DFT results

PBEsol ΔSCF on HSE06 geometries run on amorphous Al2O3/amorphous InGaZnO4 heterostructure, O atom (bonded to 3 Al at 1.75 to 1.89 Å; 2.7 Å from the defect's centre; 2.6 Å into the amorphous Al2O3 from the interface) at an O vacancy with 2 N in place of 2 O beside it (charge +2; 0.6 Å into the amorphous Al2O3 from the interface) in a stack (remark: atoms' shifts narrowly missed their lab check; one small model of the interface; includes a wider rearrangement of the stack; an unsure alignment; atoms move off their sites) finished: core-level O 1s binding-energy shift (relative to the same atom without the defect) = 0.32 eV, initial-state part of the O 1s shift (relative to the same atom without the defect) = 0.31 eV, final-state (screening) part of the O 1s shift (relative to the same atom without the defect) = 0.01 eV
HSE06 ΔSCF on r²SCAN geometries run on hafnon (hafnium silicate), point defect Bi_{Hf}, charge +1, atom: O with 1 Si at 1.65 Å, 1 Bi at 2.14 Å and 1 Hf at 2.26 Å, 2.1 Å from the defect (remark: such values missed their lab check) finished: core-level O 1s binding-energy shift (relative to the perfect crystal) = 0.62 eV